Calculated properties

Q: What does optB88-vdW on rev-vdW-DF2 geometries give for an ordered monolayer of the alkyne C6H10 (R-C≡CH → RCC* + ½ H2, R = butyl) on bare Pt(111) substrate (coverage 4.28 molecules nm⁻², 2 per surface cell) (remark: not checked against measurements; noisy by about 0.05 eV)?
A: The WF of the uncoated surface is 5.99 eV.

Q: What does HSE06 (partly with r²SCAN force constants) + T-matrix and Boltzmann transport give for the point defect Mg_Sn in cassiterite (tin(IV) oxide) (1 × 10²⁰ cm⁻³ defects in the -1 charge state, 1 unpaired electron each, excluding scattering by free carriers) (remark: the same calculation in r2SCAN missed its lab check on dopants that give free carriers; the defect's scattering is probably a little low; leaves out scattering by the defect's spin or reorientation; the change in the bonds probably reaches beyond the atoms calculated)?
A: The average defect scattering rate of 1.5 THz phonons from the force-constant difference alone is 2.8 ns⁻¹, the average defect scattering rate of 2 THz phonons from the force-constant difference alone is 12 ns⁻¹, the average defect scattering rate of 3 THz phonons from the force-constant difference alone is 110 ns⁻¹, the average defect scattering rate of 4 THz phonons from the force-constant difference alone is 92 ns⁻¹, the average defect scattering rate of 6 THz phonons from the force-constant difference alone is 110 ns⁻¹ and the average defect scattering rate of 8 THz phonons from the force-constant difference alone is 110 ns⁻¹.

Q: What does ωB97M-V//ωB97X-D3(BJ) give for gaseous Cr(CO)5(N2) (name: pentacarbonyl(dinitrogen)chromium) (remark: not checked against measurements; far from the other functionals)?
A: The IP_ad is 7.44 eV.

Task: estimate the r²SCAN ΔSCF result for an Al atom (bonded to 4 O at 1.75 to 1.85 Å; 3.4 Å into the amorphous Al2O3 from the electrode's outer plane) in a stack of amorphous Al2O3 between TaN(001) electrodes (remark: atoms' shifts narrowly missed their lab check; one small model of the interface; the stack has a lower, rebuilt form; the oxide's binding energies are probably too high).
Answer: Al 2p BE (vs. EF, calibrated to one measured line) 76.36 eV

Task: estimate the DFT-r2SCAN result for an O atom (bonded to 3 Ga at 1.89 to 1.92 Å) (the lower in coupling of 2 such) in amorphous Ga2O3 (defect-free, quenched sample 8) (remark: such values missed their lab check; a learned potential made the glass).
Answer: nuclear quadrupole coupling constant C_Q of ¹⁷O 5.56 MHz and EFG asymmetry parameter η 0.08

Task: estimate the RPBE on rescaled r²SCAN geometries result for P migration by the interstitial mechanism in TiSi2 [Fddd] (at rest P takes a site of Si and pushes that atom out, with a the shortest axis and c the longest) (remark: not checked against measurements; the lowest interstitial has a host atom off its site, which may take a high barrier to reach; in the undisturbed crystal it would dissolve less, bind to vacancies more strongly and perhaps move faster; an unconverged hop may be higher).
Answer: Em along [100] (no ZPE) 0.37 eV and activation energy for migration parallel to [100] including r2SCAN zero-point energy 0.37 eV

Task: estimate the PBEsol ΔSCF on r²SCAN geometries result for an O atom (bonded to 1 B at 1.37 Å and 1 Al at 1.77 Å with an angle of 119°; bonded to the added B; 2.5 Å into the amorphous Al2O3 from the electrode's outer plane) at interstitial B (1.2 Å outside the electrode's outer plane) in a stack of Mo(110)/a-Al₂O₃/Mo(110) stack with 6.2 extra O atoms per nm² (remark: atoms' shifts narrowly missed their lab check; one small model of the interface; the stack has a lower, rebuilt form; includes a wider rearrangement of the stack; atoms move off their sites).
Answer: defect-induced shift in the O 1s binding energy of the same atom 0.50 eV, initial-state term of ΔEB(O 1s) relative to the same atom in the defect-free model -0.39 eV and final-state relaxation contribution to the O 1s BE shift vs. the same atom with no defect 0.89 eV

Q: What does DFT-r2SCAN give for a Ga atom (with a share of the trapped electrons; neighbours O at 1.86, 1.86 and 1.87 Å; nearest metal Zn at 2.53 Å; 1.71 Å from the defect) at an O vacancy with one H 2.1 Å away (charge -1; as H on metal; the missing O was bonded to 1 Ga and 3 Zn; the metals nearest to the vacant site are Ga at 1.7 Å, Zn at 1.8 Å, Zn at 2.0 Å, Zn at 2.6 Å and Zn at 2.7 Å) in a-InGaZnO₄ cooled at a rate of 270 × 10¹² K/s (remark: a learned potential made the glass; it may ionize in a larger cell; metals trap two of the electrons, and in HSE06 such forms are almost never as stable as charge +1; includes a lasting rearrangement of the glass)?
A: The ns(defect) − ns(no defect) within the same atom's sphere is 0.09.

Task: estimate the HSE06 ΔSCF on r²SCAN+rVV10 geometries result for an O atom (in CH3O; bonded to C, and to In of the surface) of the adsorbed product of the step MeOH → OMe* + H* (MeOH dissociates at a bond to H) on bare InP(110) (coverage 0.68 per nm²) (remark: its lab check passed, but had no case like this; the product may have lower forms).
Answer: binding energy Eb of the oxygen 1s level with respect to the vacuum level of the surface without adsorbates (calibrated to one measured line) 534.45 eV

Q: What does DFT-r2SCAN give for the point defect Ti_Nb in N₃Nb₄ [I4/mmm, No. 139] (most stable of the symmetry-inequivalent sites, chemical-potential limits from the pure elements or the onset of spontaneous vacancies, other compounds neglected) (remark: not checked against measurements)?
A: The solution energy of Ti under Nb-rich conditions, relative to bulk Ti is -1.32 eV and the solution energy of Ti under N-rich conditions, relative to bulk Ti is -2.95 eV.

Task: estimate the DFT-HSE06 result for Sc_Al–Ti_Al in aluminium nitride (charge 0, spin 1/2, about Cs symmetry, nucleus: Al with 4 N at 1.88 to 1.91 Å, 3.02 Å from the atom with the most spin) (remark: the isotropic part lacks core polarization).
Answer: isotropic ²⁷Al HFCC 25.2 MHz and ²⁷Al dipolar hyperfine coupling b (A∥ = a_iso + 2b) 1.11 MHz

Q: What does r²SCAN molecular dynamics give for one impact of a neutral 25 eV H atom on clean (0001) surface of ruthenium (incidence: normal, impact parameters: 0.77 Å (first-layer Ru) and 1.30 Å (Ru, 2.0 Å deep), slab temperature: 0 K, depth origin: topmost host atom, positive downward) (remark: one trajectory, not a mean; leaves out the loss to the electrons, which may be larger)?
A: The rise in potential energy 0.1 fs into the simulation is -0.47 eV, the rise in potential energy 1 fs into the simulation is -1.68 eV, the rise in potential energy 1.9 fs into the simulation is -2.58 eV, the rise in potential energy 2.8 fs into the simulation is 1.72 eV, the rise in potential energy 3.8 fs into the simulation is 5.67 eV and the rise in potential energy 4.8 fs into the simulation is -1.15 eV.

Task: estimate the ωB97M-V/SMD//B3LYP-D4 result for the aqueous Si-O bond scission in Si(NH₂)₂(OH)-OSiH₃, a silicon oxynitride cluster, by HF in the presence of H₃PO₄ (extra explicit H2O: 3, etchant: 1 mol/L, preassociated, mechanism: associative) (remark: this method missed its lab check; no saddle was found, so a constrained structure stands in for it).
Answer: Gibbs free energy of the first transition state (Si-F bond formation) relative to the separated reactants at 25 °C 3.8 kJ mol⁻¹

Q: What does ωB97M-V/SMD//B3LYP-D4 give for the wet-chemical oxidation of the germanium–silicon bond in Ge(OH)F₂–SiH₃ (SiGe cluster model) by aqueous peracetic acid (explicit solvation by 3 extra waters, 1 molar etchant, oxidation in more than one elementary step) (remark: this method missed its lab check)?
A: The reactant complex (RC) electronic energy relative to infinitely separated reactants is -39.8 kJ mol⁻¹, the electronic energy of the first intermediate relative to the separated reactants (with the bond broken and nothing in its place) is -73.3 kJ/mol, the ΔE_elec of transition state TS2 (2-fold H transfer) vs. separated reactants is -68.9 kJ mol⁻¹, the electronic energy of the second intermediate relative to the separated reactants (with the bond broken and nothing in its place) is -94.3 kJ/mol, the electronic energy of the third transition state relative to the separated reactants (2 Ge-O bonds form, O-O breaks and H transfer) is -31.4 kJ/mol and the relative electronic energy of the product complex (separated reactants set to zero) is -501.4 kJ mol⁻¹.

Q: What does r²SCAN+rVV10 give for a single iron atom on the (110) face of tantalum (remark: functionals disagree on its spin)?
A: The closest Ta separation at the diffusion saddle point (lowest-barrier hop) is 2.46 Å, the saddle-point height over the outermost atom of the clean surface, lowest-energy hopping path is 1.90 Å, the Bader charge at the transition state of the lowest-barrier hop is -0.27 e and the size of the adatom's Hirshfeld spin moment at the activated state of the easiest hop is 2.93 Bohr magnetons.

Q: What does DFT-r2SCAN give for Pt on Li's site in ferroelectric LiNbO3 [R3c] (remark: the spin is unsure)?
A: The number of unpaired electrons in the +5 charge state is 2, the number of unpaired electrons in the +4 charge state is 1, the number of unpaired electrons in the +3 charge state is 0.0, the number of unpaired electrons in the +1 charge state is 0.0, the number of unpaired electrons in the -1 charge state is 0.0 and the number of unpaired electrons in the -2 charge state is 1.

Q: What does DFT-HSE06 give for V_Zn–Hᵢ in zinc telluride (ground-state configuration in each charge state) (remark: not checked against measurements)?
A: The E(0/-) - E_VBM is 0.16 eV, the d(ET − EV)/dp, 0/-1 level is -17 meV/GPa and the d[EC − ε(0/-1)]/dP is 126 meV/GPa.

Task: estimate the PBEsol on HSE06 geometries result for Mg_Al–Hᵢ in theta-aluminum(III) oxide (charge -1, spin 1/2, on the Al site with 6 O at a mean 1.93 Å, about C1 symmetry, nucleus: O with 3 Al at 1.78 to 1.87 Å, 2.25 Å from the atom with the most spin) (remark: this charge is never the stable one).
Answer: isotropic hyperfine parameter a for ¹⁷O -41.4 MHz, ¹⁷O anisotropic hfi parameter (A∥ − a)/2 -6.82 MHz, electric quadrupole interaction constant eQV_zz/h of O-17 2.76 MHz and atomic spin population (Voronoi partitioning) 0.042 electrons

Q: What does HSE06 on r²SCAN geometries give for a Zn atom (bonded to 3 O; to 4 O without the defect; 2.84 Å from the defect) at interstitial H (charge -1; as a hydroxyl; nearest metals Zn at 2.5 Å, Zn at 2.6 Å, Ga at 2.7 Å, Zn at 2.7 Å and Ga at 2.7 Å) in amorphous Ga-Zn oxide (Ga:Zn = 1:2) (remark: such values missed their lab check; a learned potential made the glass; metals trap two of the electrons, and in HSE06 such forms are almost never as stable as charge +1; includes a lasting rearrangement of the glass)?
A: The ⁶⁷Zn quadrupole coupling constant (C_Q) is 49.2 MHz.

Task: estimate the DFT-r2SCAN result for GaNi (100) [Pm3̄m, No. 221] (17.3 Å thick slab with Ga- and Ni-terminated faces, cleaved between planes 1.44 Å apart, relaxed in a (1×1) surface cell) (remark: r2SCAN probably overstates the clean faces' magnetism).
Answer: work function (on the side cut with Ga outermost) 4.4 eV and work function (on the side cut with Ni outermost) 4.7 eV

Q: What does r²SCAN on rescaled PBEsol geometries give for a freestanding 1.1-nm-thick (110)-oriented thin film of cobalt metal [Fm3̄m, No. 225] (9-atomic-layer-thick film) (remark: a lower magnetic state may have been missed)?
A: The largest local magnetic moment on any atom is 2.00 Bohr magnetons, the min. on-site moment μ_min (negative if antiparallel to μ_max) is 1.84 Bohr magnetons and the summed site magnetic moments Σm_i per 9-atom cell is 17.09 Bohr magnetons.

Task: estimate the DFT-r2SCAN result for V_Te–Hᵢ in cadmium(II) telluride (q = -1) (remark: such values missed their lab check, which had only other elements).
Answer: initial-state Cd 3d core-level binding-energy shift relative to the perfect crystal, averaged over 2 atoms 2.2 Å from the defect center -0.15 eV, initial-state Cd 3d core-level binding-energy shift relative to the perfect crystal, averaged over 2 atoms 2.8 Å from the defect center -0.57 eV, initial-state Te 3d core-level binding-energy shift relative to the perfect crystal, averaged over 4 atoms 4.2 Å from the defect center -0.24 eV, initial-state Te 3d core-level binding energy shift relative to the pristine crystal, averaged over 2 atoms at 4.3 Å from the defect center (lower value of 2 inequivalent site types at that distance) -0.29 eV, Te 3d BE shift vs. defect-free bulk in the initial-state approximation (single atom 4.3 Å from the defect centre, higher-valued of 2 environments at this distance) -0.16 eV and initial-state shift in Te 3d core-electron binding energy (ΔCEBE) from its perfect-crystal value, for a single atom 4.4 Å from the defect center -0.16 eV

Q: What does DFT-HSE06 give for Br on Te's site in free-standing monolayer 2H-MoTe2 (remark: a charge is only barely stable; such values missed their lab check)?
A: The E(0/-) - E_VBM is 1.42 eV, the E_CBM - E(0/-) is 0.15 eV and the charge-state transition energy E(0/-1) on the absolute vacuum scale is -3.79 eV.

Task: estimate the DFT-r2SCAN result for the point defect Sb_Al in AlCTi₂ [P6₃/mmc, No. 194] (remark: not checked against measurements).
Answer: solution energy of Sb relative to bulk Sb and bulk Al -0.80 eV